Simulation summary

At the DFT-r2SCAN level, the point defect Ca(Zn)^{0} in trigonal SrCaZn2Si2 (#164) (simulation box of 24 atoms) (remark: doubtful: the average over energy may be far from the value at the Fermi level itself, and can even change the other way) shows an electronic DOS in a window of about ±0.4 eV centered on the Fermi energy of 0.272 states/eV per atom.
According to DFT-HSE06, the (110) surface of Ti2NbRu3 (P4/mmm) (8.7 Å film) has a calculated band-gap energy of 0.0 eV.
At the N12 level, a neutral Au vacancy (site 3 of 3) in NiAu5Cu6 (Cmmm) (36-atom cell, from the pure elements) (remark: doubtful: it includes the strain energy of another functional's geometry) shows a formation energy E_f of 1.3 eV.
According to HSE12s, Ta substituting for W (site 1 of 2) in W2VSnS8 (Cm) (1 in 4) has a total spin moment per cell of 3.246 μ_B and a largest single-site spin moment (m_max) of 1.730 μ_B.
According to DFT-PBEsol, the point defect N(i)^{0} in trigonal BaCa3Pd8 (#156) (simulation box of 36 atoms) has an electronic DOS in a window of about ±0.4 eV centered on the Fermi energy of 0.448 states/eV per atom.
According to WC, Sb substituting for Si in SiN2 (Pa-3) (1 in 8) has a total spin moment per cell of 0.962 μ_B and a largest single-site spin moment (m_max) of 0.196 μ_B.
According to DFT (LDA), a (110)-cut slab of Sr2MgZn (slab thickness of about 8 Å) has a workfunction of 1.8 eV.
According to DFT (LDA), rhombohedral CsClF6 (#148) has an electron band mass of 2.34 m₀.